First-principles data

Mg2Si(111) (Fm-3m)/CaF2(111) (Fm-3m) stack
functional: r2SCAN+rVV10
work of separation W_sep: 0.46 J/m2
shortest nearest-neighbour distance across the interface: 2.05 angstrom
interfacial dipole: 1.15 eV

P63/mmc SrAgP(0001) on P-3m1 Nd2O3(01-11)
functional: r2SCAN+rVV10
work of separation W_sep: 0.54 J/m2
shortest nearest-neighbour distance across the interface: 2.54 angstrom
interfacial dipole: -0.35 eV

Ir(111) deposited on trigonal boria-type B2O3(01−11)
functional: r2SCAN+rVV10
remark: this method failed a lab check: a work of adhesion's change between two substrates
work of separation W_sep: 0.37 J/m2
metal–substrate work of adhesion W_a (not exceeding 2σ_metal): 0.37 J/m2
Young contact angle θ_Y: 151 deg

Nb3B4(101) (Immm)/Lu2O3(110) (Ia-3) stack
functional: r2SCAN+rVV10
remark: this method failed a lab check: work of separation
work of separation W_sep: 2.20 J/m2

TmTl(100) (Pm-3m)/Co2B(211) (I4/mcm) stack
functional: r2SCAN+rVV10
work of separation W_sep: 4.41 J/m2
shortest nearest-neighbour distance across the interface: 2.52 angstrom
contact potential difference Φ(TmTl) − Φ(Co2B): -1.52 eV

Sn(100) on Ti-ended PbTiO3(100) (tetragonal perovskite structure)
functional: r2SCAN+rVV10
remark: this method failed a lab check: a work of adhesion's change between two substrates
work of separation W_sep: 0.58 J/m2
metal–substrate work of adhesion W_a (not exceeding 2σ_metal): 0.58 J/m2
Young contact angle θ_Y: 91 deg

Pb(001) deposited on MnP-type NiSi(011)
functional: r2SCAN+rVV10
work of separation W_sep: 1.45 J/m2
metal–substrate work of adhesion W_a (not exceeding 2σ_metal): 0.93 J/m2
Young contact angle θ_Y: 0 deg
film–substrate separation: 2.05 angstrom

Ibam Ba2ZnBi2(110) on P-3m1 La2O3(0001)
functional: r2SCAN+rVV10
work of separation W_sep: 0.55 J/m2
shortest nearest-neighbour distance across the interface: 2.53 angstrom
interfacial dipole: -0.48 eV

La2BiO2(103) (I4/mmm)/Li2S(110) (Fm-3m) stack
functional: r2SCAN+rVV10
remark: this method failed a lab check: work of separation
work of separation W_sep: 0.68 J/m2

Ta4Co2PdSe12 (2L)
functional: r2SCAN+rVV10
remark: this method failed a lab check: work of separation
ideal work of separation: 0.343 J/m2

P-3m1 TiS2(0001) on F-43m TiPtSn(110)
functional: r2SCAN+rVV10
work of separation W_sep: 1.40 J/m2
shortest nearest-neighbour distance across the interface: 2.35 angstrom
interfacial dipole: 1.62 eV

NiSb(10-10) (P6_3/mmc)/Nb3Al2C(100) (P4_132) stack
functional: r2SCAN+rVV10
work of separation W_sep: 2.39 J/m2
shortest nearest-neighbour distance across the interface: 1.85 angstrom
contact potential difference Φ(NiSb) − Φ(Nb3Al2C): 0.65 eV